Formula	Space group	System	Theory	Density of states N(E) averaged over approximately E$_{F}$ ± 0.4 eV [states/eV per atom]
gamma-Ti$_{3}$O$_{5}$	C2/c	B$_{O}$ (site 1 of 3), 1 in 20	GFN1-xTB (tight binding)	1.467